Computed values

CsCl-type LiPd, silver dopant on a palladium site, sublattice concentration 1/16 | DFT (PBEsol) | substitution energy E$_{sub}$: 0.08 eV
rhombohedral CdBe$_4$S$_3$Se$_2$ [R3m], (11-20) facet, 7.2 Å slab | DFT (PBEsol) | CBM depth below vacuum: 3.30 eV
orthorhombic In$_3$AlTe$_4$ [Cmcm] | PBE0 | calculated E$_g$: 1.37 eV
L12 NbCo$_3$ [Pm-3m], (1 1 1) facet, 8.3 Å slab | DFT (PBEsol) | surface formation energy: 3.00 J m⁻²
monoclinic AgCu [C2/m], (0 0 1) facet, 17.2 Å slab | EAM (force field) | surface formation energy: 1.20 J m⁻²
hexagonal SbVSe$_4$ [P-6m2] | PBE+D3(BJ) | density of states within about 0.4 eV of the Fermi energy: 0.513 states/eV per atom | spin polarisation in the vicinity of the Fermi level: -11.09 % | largest single-site spin moment (m$_{max}$): 0.972 μ_B
rhombohedral Sb$_2$Te$_3$ (antimony tritelluride) [R-3m], two-dimensional crystal, 2L | HSE06 hybrid DFT | calculated E$_g$: 0.60 eV; vs experimental value: bulk Sb2Te3 (tetradymite, R-3m): band gap = 0.3 eV (298 K)
monoclinic Pb$_2$SnSiCl$_{12}$ [C2] | PBE+D3(BJ) | mean interatomic distance between silicon and its 6 nearest neighbouring atoms: 2.241 Å | mean interatomic distance between tin and its 6 nearest neighbouring atoms: 2.472 Å
cubic LiPdAgIn [F-43m], (1 1 0) facet, 6.8 Å slab | DFT (PBE) (remark: doubtful: it includes the strain energy of another functional's geometry) | surface formation energy: 0.89 J m⁻²
cubic Cs$_2$MgZnF$_6$ [Fm-3m] | DFT (PBEsol) | incompressibility: 74 GPa
tetragonal MnFeNi$_6$ [P4/mmm] | PET-OMat-S (machine-learned potential) | V/N: 11.2 Å^3/atom
tetragonal CdZn$_4$Se$_5$ [I-4m2], (1 0 0) facet, 6.2 Å slab | DFT (PBEsol) (remark: doubtful: it includes the strain energy of another functional's geometry) | surface formation energy: 0.48 J m⁻²
rhombohedral Mg$_2$AlNbO$_6$ [R3], germanium dopant on an aluminum site, sublattice concentration 1/4 | PBE0@PBE | calculated widest DOS gap near the Fermi level E$_F$: 5.034 eV | calculated highest occupied to lowest unoccupied eigenvalue gap: 1.457 eV | net spin magnetic moment per cell: 1 μ_B | largest single-site spin moment (m$_{max}$): 0.197 μ_B
hexagonal TaW$_2$Mo$_2$N$_5$ [P-6m2], niobium dopant on a tungsten site, sublattice concentration 1/8 | DFT (PBE) | substitution energy E$_{sub}$: -2.29 eV
HfPtSi [Pnma], Ti substituting for Hf, 1 in 8 | MACE-MPA-0 (machine-learned potential) | substitution energy E$_{sub}$: 0.31 eV
rhombohedral BaNiSe$_2$ [R-3m], antimony dopant on a selenium site, sublattice concentration 1/16 | PET-OMat-S (machine-learned potential) | substitution energy E$_{sub}$: 0.92 eV